Simulation summary

At the r²SCAN on HSE06 geometries level, the Cl–C complex (Cl_{C}–C_{Si}) in 4H-silicon carbide (4H polytype, charge +2, spin 1/2, on the hexagonal site of Si and the quasi-cubic site of C, about Cs symmetry, nucleus: C with 4 Si at 1.88 to 1.89 Å, 4.35 Å from the atom with the most spin, mean of 2 alike) (remark: in a test radical the isotropic part was over 25% off the all-electron value) shows an isotropic ¹³C hyperfine coupling constant of 22.9 MHz and a b(¹³C) (where A∥ = a + 2b) of 1.52 MHz.